Calculations on orthorhombic Bi4O5S (Ccc2, orthorhombic) with DFT (r2SCAN) yield a ΔE_f of -1.1 eV/atom.

Calculations on rhombohedral BiCu (R-3, rhombohedral) with DFT (LDA) yield a ΔE_f of 0.1 eV/atom.

Calculations on hexagonal OsRe2C (P63mc, hexagonal) with DFT (r2SCAN) yield a ΔE_f of 0.0 eV/atom.

With DFT (r2SCAN), we obtain for orthorhombic VZrGe2 (Cmmm, orthorhombic) a ΔE_f of -0.6 eV/atom.